Computed values

- BaSr4Ca4 (space group I4/mmm), neutral barium-on-strontium antisite, 27-atom cell, from the pure elements: MS-B86bl (remark: doubtful: it includes the strain energy of another functional's geometry) formation energy 0.08 eV